Computed values

formula & symmetry & system & theory & remark & result & experiment \\
\hline
Ru$_{2}$LaRbO$_{6}$ & P4/mmm & - & SevenNet-l3i5 (machine-learned potential) & - & minimum optical phonon frequency ω$_{min}$ at the Γ point (imaginary modes negative) -33.56 cm-1 & - \\
TaSbS$_{5}$ & I4mm & - & DFT (PBE) & - & calculated density 3.174 g/cm^3; average distance from each atom to its closest neighbor 2.359 Å; a-axis lattice constant 6.722 Å; c-axis lattice parameter 10.72 Å; avg. NN distance at the S site (2 neighbors) 2.490 Å & - \\
ZnMgSSe & P3m1 & - & DFT (LDA) & - & calculated E$_{gap}$ 1.68 eV & - \\
HfTiVN3 & P3m1 & +1.6% biaxial strain in the (10-10) plane & AM05 & - & average volume per atom 10.0 Å^3/atom & - \\
NaCl-type NaH & - & -2.25% (001) biaxial strain, out-of-plane dimension fixed & DFT (PBEsol) & - & static dielectric constant κ 8.9 & - \\
rock-salt MgSe & - & - & HSE06@PBE & - & calculated E$_{g}$^dir 3.599 eV & MgSe (zincblende, F-43m): band gap 4.0 eV \\
Na3AsS4 & P-421c & - & SevenNet-l3i5 (machine-learned potential) & without LO-TO splitting & top zone-centre optical mode 383 cm-1 & - \\
AlW$_{3}$ & Pm-3n & - & DFT (PBE) & - & ν$_{VRH}$ 0.265; v$_{L}$ (polycrystal) 5.377 km/s; transverse elastic wave velocity in the polycrystal 3.041 km/s; Debye temperature from elastic constants 401.9 K & - \\
Bi4Te3Se3 & - & sheet, +1.5% biaxial strain in its plane & r2SCAN+D3(BJ) & - & E$_{vac}$ − E$_{VBM}$ 5.96 eV & - \\
ordered Sn$_{0.5}$Ge$_{0.5}$Se & Pmc2$_{1}$ & -1.5% biaxial strain parallel to (001) & rev-vdW-DF2 & - & conduction-band effective mass 0.21 mₑ & - \\
marcasite FeS$_{2}$ & Pnnm & ε_[001] = -1.6%, uniaxial & DFT (PBE) & - & minimum optical phonon frequency ω$_{min}$ at the Γ point (imaginary modes negative) 217.9 cm-1 & - \\
WTaN$_{2}$ & P3m1 & - & DFT (PBEsol) & - & a-axis lattice constant 3.029 Å; c-axis lattice parameter 6.169 Å; calculated density 13.31 g/cm^3; average distance from each atom to its closest neighbor 1.965 Å & - \\